DFT results

* alpha-aluminum(III) oxide, C substituting for O adjacent to N substituting for O, charge 0, spin 1/2, about C1 symmetry, nucleus: Al with 5 O at 1.85 to 2.06 Å, 2.38 Å from the atom with the most spin: r2SCAN on HSE06 geometries (remark: the isotropic part lacks core polarization) isotropic ²⁷Al hyperfine coupling a 38.9 MHz, axial ²⁷Al hyperfine coupling b (A∥ = a + 2b) 7.23 MHz
* aluminium nitride (AlN), C substituting for N adjacent to a vacancy on the Al sublattice, charge -1, spin 1/2, about Cs symmetry, nucleus: Al with 4 N at 1.87 to 1.89 Å, 1.87 Å from the atom with the most spin, mean of 2 alike: r2SCAN on HSE06 geometries (remark: this charge is never the stable one; the isotropic part lacks core polarization) isotropic ²⁷Al hyperfine coupling a -28.5 MHz, axial ²⁷Al hyperfine coupling b (A∥ = a + 2b) 0.99 MHz